At the r2SCAN level, Zr2TiAuC [P4/mmm] shows a mean Bader basin volume V_Bader of Zr of 14.0 Å³, a mean Bader basin volume V_Bader of Ti of 11.2 Å³, a mean Bader basin volume V_Bader of Au of 31.9 Å³ and a mean Bader basin volume V_Bader of C of 14.0 Å³. At the r²SCAN+rVV10 level, NbPo2 [R3m] shows a mean Bader basin volume V_Bader of Nb of 17.5 Å³ and a mean Bader basin volume V_Bader of Po of 36.5 Å³. According to r2SCAN, Sr2PdIn8 [P4/mmm] has a mean Bader basin volume V_Bader of Sr of 19.0 Å³, a mean Bader basin volume V_Bader of Pd of 22.5 Å³ and a mean Bader basin volume V_Bader of In of 28.3 Å³. At the r²SCAN+rVV10 level, CsYSeS [P-3m1] shows a mean Bader basin volume V_Bader of Cs of 35.7 Å³, a mean Bader basin volume V_Bader of Y of 15.1 Å³, a mean Bader basin volume V_Bader of Se of 36.7 Å³ and a mean Bader basin volume V_Bader of S of 33.3 Å³. At the r2SCAN level, BaCu5In [I-4m2] shows a mean Bader basin volume V_Bader of Ba of 22.5 Å³, a mean Bader basin volume V_Bader of Cu of 15.8 Å³ and a mean Bader basin volume V_Bader of In of 19.4 Å³. At the r2SCAN level, La2Rh3AuGa4 [P-4m2] shows a mean Bader basin volume V_Bader of La of 21.5 Å³, a mean Bader basin volume V_Bader of Rh of 21.9 Å³, a mean Bader basin volume V_Bader of Au of 22.9 Å³ and a mean Bader basin volume V_Bader of Ga of 15.3 Å³. At the r2SCAN level, FrCOF3 [P2_1/c] shows a mean Bader basin volume V_Bader of Fr of 41.6 Å³, a mean Bader basin volume V_Bader of C of 2.2 Å³, a mean Bader basin volume V_Bader of O of 18.2 Å³ and a mean Bader basin volume V_Bader of F of 16.4 Å³. According to r2SCAN, Zn7Ga3 [C2/m] has a mean Bader basin volume V_Bader of Zn of 15.1 Å³ and a mean Bader basin volume V_Bader of Ga of 17.1 Å³. According to r²SCAN+U, Eu2MnSi2O7 [P-421m] has a mean Bader basin volume V_Bader of Eu of 19.1 Å³, a mean Bader basin volume V_Bader of Mn of 12.0 Å³, a mean Bader basin volume V_Bader of Si of 2.9 Å³ and a mean Bader basin volume V_Bader of O of 16.3 Å³. At the r2SCAN level, ordered Hf0.5Zr0.5Al [P4/mmm] shows a mean Bader basin volume V_Bader of Hf of 18.0 Å³, a mean Bader basin volume V_Bader of Zr of 17.5 Å³ and a mean Bader basin volume V_Bader of Al of 20.1 Å³. According to r2SCAN, ScCoGa [P-62m] has a mean Bader basin volume V_Bader of Sc of 10.8 Å³, a mean Bader basin volume V_Bader of Co of 17.8 Å³ and a mean Bader basin volume V_Bader of Ga of 17.7 Å³. At the r2SCAN level, YPdGe2 [Immm] shows a mean Bader basin volume V_Bader of Y of 15.9 Å³, a mean Bader basin volume V_Bader of Pd of 20.4 Å³ and a mean Bader basin volume V_Bader of Ge of 20.4 Å³. At the r2SCAN level, Ti4Cr2C3As3 [C2/c] shows a mean Bader basin volume V_Bader of Ti of 8.8 Å³, a mean Bader basin volume V_Bader of Cr of 9.4 Å³, a mean Bader basin volume V_Bader of C of 12.8 Å³ and a mean Bader basin volume V_Bader of As of 20.1 Å³. At the r2SCAN level, BaNi2In9 [P6/mmm] shows a mean Bader basin volume V_Bader of Ba of 31.4 Å³, a mean Bader basin volume V_Bader of Ni of 15.6 Å³ and a mean Bader basin volume V_Bader of In of 25.1 Å³. According to r²SCAN+rVV10, Cs3As2 [C2/c] has a mean Bader basin volume V_Bader of Cs of 39.2 Å³ and a mean Bader basin volume V_Bader of As of 41.5 Å³. According to r2SCAN, barium pyrovanadate (Ba2V2O7) [P-1] has a mean Bader basin volume V_Bader of Ba of 24.1 Å³, a mean Bader basin volume V_Bader of V of 7.6 Å³ and a mean Bader basin volume V_Bader of O of 16.7 Å³. At the r2SCAN level, VCo4Ni2 [P1] shows a mean Bader basin volume V_Bader of V of 9.2 Å³, a mean Bader basin volume V_Bader of Co of 11.1 Å³ and a mean Bader basin volume V_Bader of Ni of 11.3 Å³. At the r2SCAN level, TiV2W [Fm-3m] shows a mean Bader basin volume V_Bader of Ti of 10.8 Å³, a mean Bader basin volume V_Bader of V of 12.5 Å³ and a mean Bader basin volume V_Bader of W of 24.3 Å³. According to r2SCAN, Sc2HfRh3 [P4/mmm] has a mean Bader basin volume V_Bader of Sc of 10.3 Å³, a mean Bader basin volume V_Bader of Hf of 12.9 Å³ and a mean Bader basin volume V_Bader of Rh of 22.6 Å³. According to r2SCAN, HoRh3B [Pm-3m] has a mean Bader basin volume V_Bader of Ho of 14.0 Å³, a mean Bader basin volume V_Bader of Rh of 17.2 Å³ and a mean Bader basin volume V_Bader of B of 6.4 Å³. According to r2SCAN, CePdGeH [P4/nmm] has a mean Bader basin volume V_Bader of Ce of 20.2 Å³, a mean Bader basin volume V_Bader of Pd of 18.6 Å³, a mean Bader basin volume V_Bader of Ge of 19.9 Å³ and a mean Bader basin volume V_Bader of H of 8.1 Å³. At the r²SCAN+rVV10 level, La4SnAs2 [I-42d] shows a mean Bader basin volume V_Bader of La of 25.0 Å³, a mean Bader basin volume V_Bader of Sn of 40.1 Å³ and a mean Bader basin volume V_Bader of As of 33.9 Å³. At the r²SCAN+U level, Li2CdNiF6 [R3] shows a mean Bader basin volume V_Bader of Li of 3.0 Å³, a mean Bader basin volume V_Bader of Cd of 14.1 Å³, a mean Bader basin volume V_Bader of Ni of 8.9 Å³ and a mean Bader basin volume V_Bader of F of 13.5 Å³. According to r²SCAN+rVV10, In(TeO3)Cl [P21/c] has a mean Bader basin volume V_Bader of In of 12.0 Å³, a mean Bader basin volume V_Bader of Te of 17.2 Å³, a mean Bader basin volume V_Bader of Cl of 28.7 Å³ and a mean Bader basin volume V_Bader of O of 13.4 Å³.